First-principles data

| Crystal | System | Functional | Remark | Isotropic N-14 hyperfine coupling of the atom with the most spin (charge state +1) [MHz] |
|---|---|---|---|---|
| vacant O site with NH introduced, near the interface of amorphous SiO₂ on amorphous InGaZnO₄ | 1.6 Å into the amorphous SiO2 from interface 1 | HSE06 | one site in one model; the passivant doesn't stay bonded at the defect; this method missed its lab check | 28.7 |